Within r²SCAN, Pt4Ni3W2 (C2/m, monoclinic) is found to have a G of 118 GPa and a Young's modulus of 311 GPa.
Within r²SCAN+U, MoMnSr2O6 (P21/c, monoclinic) (element: O, face: (0 0 1)) is found to have an O vacancy formation energy E_vac at the surface of 3.37 eV.